First-principles data

## one F atom on free-standing monolayer h-BN with a six-atom hole (one ring)
HSE06-D3(BJ) on r²SCAN+rVV10 geometries results
remark: r2SCAN+rVV10 missed the one such barrier measured; the top is no saddle, but the path's highest minimum; only between two bound sites, not for getting free; leaving the opening costs more; partly strain, at r2SCAN+rVV10's lattice constant
barrier to pass through the sheet from where it lands: 0.00 eV

## Cd adatom on a free-standing 1H-WSe<sub>2</sub> monolayer with two neighbouring V_Se2 column vacancies, top and bottom Se missing in each
RPBE on r²SCAN+rVV10 geometries results
remark: not checked against measurements
barrier to pass through the sheet from where it lands: 0.46 eV
barrier to pass through the sheet from its deepest site: 0.54 eV

## one Ca atom on free-standing monolayer 1H-WSe2 with a vacancy of one W and all its six Se neighbours
rev-vdW-DF2 on r²SCAN+rVV10 geometries results
remark: not checked against measurements; the empty opening is metastable; leaving the opening costs more
barrier to pass through the sheet from where it lands: 0.01 eV

## one Sr atom on free-standing monolayer 1H-MoS2 with a 21.8° tilt boundary of pentagons and heptagons, with Mo-Mo bonds
HSE06+rVV10 on r²SCAN+rVV10 geometries results
remark: not checked against measurements; assumes that the spin changes freely
barrier to pass through the sheet from where it lands: 6.91 eV

## single H atom on free-standing monolayer 1H-WS<sub>2</sub> with two S vacancies, one per face, as close together as possible
rev-vdW-DF2 on r²SCAN+rVV10 geometries results
remark: r2SCAN+rVV10 missed the one such barrier measured; only between two bound sites, not for getting free; leaving the opening costs more; partly strain, at r2SCAN+rVV10's lattice constant
barrier to pass through the sheet from where it lands: 0.56 eV

## single Re atom on Se-deficient freestanding monolayer 1H-MoSe<sub>2</sub>, one Se atom removed from the top surface
RPBE on r²SCAN+rVV10 geometries results
remark: not checked against measurements; the top is a crossing of two electronic states; from below, a trap on the path costs more to leave; assumes that the spin changes freely
barrier to pass through the sheet from where it lands (from above): 3.32 eV

## one V atom on free-standing graphene with a six-atom hole (one ring) whose 6 rim atoms each carry one F
r²SCAN+rVV10 results
remark: not checked against measurements; a trap on the path costs more to leave; leaving the opening costs more
barrier to pass through the sheet from where it lands: 0.31 eV

## one chlorine atom on free-standing single-layer hexagonal BN containing a single nitrogen vacancy, after relaxation the defect differs on its two sides, one called upper
HSE06-D3(BJ) on r²SCAN+rVV10 geometries results
remark: r2SCAN+rVV10 missed the one such barrier measured; the atom probably desorbs more easily than it passes; assumes that the spin changes freely; partly strain, at r2SCAN+rVV10's lattice constant
barrier to pass through the sheet from where it lands (from above): 5.31 eV
barrier to pass through the sheet from where it lands (from below): 5.31 eV

## Mn adatom on a free-standing 1H-MoSe<sub>2</sub> monolayer with two neighbouring V_Se2 column vacancies, top and bottom Se missing in each
rev-vdW-DF2 on r²SCAN+rVV10 geometries results
remark: not checked against measurements; the path didn't fully converge; a trap on the path costs more to leave; assumes that the spin changes freely; leaving the opening costs more
barrier to pass through the sheet from where it lands: 0.37 eV

## one Co adatom on defective free-standing monolayer 1T-PtSe<sub>2</sub> (one Pt vacancy)
RPBE on r²SCAN+rVV10 geometries results
remark: not checked against measurements; the top is a crossing of two electronic states; a trap on the path costs more to leave; from below, a trap on the path costs more to leave; leaving the opening costs more; this method shows no barrier at that structure
barrier to pass through the sheet from where it lands (from above): -0.03 eV

## one Cs atom on substrate-free monolayer 1H-MoSe<sub>2</sub> with an isolated O_Se point defect in the top Se sublayer
RPBE on r²SCAN+rVV10 geometries results
remark: not checked against measurements
barrier to pass through the sheet from where it lands (from above): 10.40 eV
barrier to pass through the sheet from where it lands (from below): 9.98 eV

## 1T-HfSe<sub>2</sub> monolayer, free-standing, with one top-side Se point vacancy and one Hf atom
RPBE on r²SCAN+rVV10 geometries results
remark: not checked against measurements; may not be converged; a trap on the path costs more to leave
barrier to pass through the sheet from where it lands (from above): 1.62 eV
barrier to pass through the sheet from where it lands (from below): 1.66 eV